Calculated properties

vdW-DF-C09 gives trigonal GaSbBr (#164) a density of states within about 0.2 eV of the Fermi energy of 0.419 states/eV per atom. PBEsol gives monoclinic Ga4N2PAs (#6) (ε_biax = +2.4% in the (010) plane) a density of states within about 0.2 eV of the Fermi energy of 0.117 states/eV per atom, a strain energy Es of 11.04 meV/atom and an average in-plane stress (σxx + σyy)/2 (tensile > 0) of 4.343 GPa. PBEsol predicts that monoclinic Ni3Cu5 (#8) ((001) in-plane biaxial strain of +2.25%, no out-of-plane cell relaxation) (remark: doubtful) has a density of states within about 0.2 eV of the Fermi energy of 0.817 states/eV per atom and a strain energy Es of 13.05 meV/atom. PBEsol gives a two-dimensional crystal of Ta2SnS6 a density of states within about 0.2 eV of the Fermi energy of 0.205 states/eV per atom. r2SCAN gives TiRh (Pm-3m) (on the lattice of FeRh) a density of states within about 0.2 eV of the Fermi energy of 1.243 states/eV per atom and a mean carrier speed at the Fermi energy of 3.871 10⁵ m/s. LDA predicts that cubic FeTe (#225) (remark: not the ground state) has a density of states within about 0.2 eV of the Fermi energy of 2.111 states/eV per atom, a mean carrier speed at the Fermi energy of 2.307 10⁵ m/s, a spin polarisation near the Fermi level of -77.91 % and a maximum site-projected spin moment of 2.801 μ_B. As measured, FeTe (P4/nmm) has an ordered moment of 2 μB (for Fe, approximate, slightly off-stoichiometric). PBEsol gives rhombohedral ZnSnAsSb (#160) (under uniaxial strain of -1% in the [1-100] direction) a density of states within about 0.2 eV of the Fermi energy of 0.059 states/eV per atom, a strain energy Es of 0.653 meV/atom and a uniaxial stress (tension positive) of -0.744 GPa. revTPSS predicts that tetragonal ThGe2 (#141) (ε_biax = -0.75% in the (001) plane) has a density of states within about 0.2 eV of the Fermi energy of 0.505 states/eV per atom. optB88-vdW predicts that hexagonal WReS4 (#187) (under an applied pressure of 6 GPa) has a density of states within about 0.2 eV of the Fermi energy of 0.593 states/eV per atom. PBE predicts that orthorhombic TaRuCuCo (#47) (under an applied pressure of 7.5 GPa) has a density of states within about 0.2 eV of the Fermi energy of 0.769 states/eV per atom, a mean carrier speed at the Fermi energy of 2.544 10⁵ m/s, a spin polarisation near the Fermi level of -58.22 % and a maximum site-projected spin moment of 0.569 μ_B. revTPSS gives rhombohedral PdNi (#166) ((0001) in-plane biaxial strain of +1.5%, no out-of-plane cell relaxation) a density of states within about 0.2 eV of the Fermi energy of 1.287 states/eV per atom, a mean carrier speed at the Fermi energy of 3.110 10⁵ m/s, a spin polarisation near the Fermi level of -73.66 % and a maximum site-projected spin moment of 0.824 μ_B. PBEsol gives cubic LuIn3 (#221) (remark: doubtful) a density of states within about 0.2 eV of the Fermi energy of 0.416 states/eV per atom.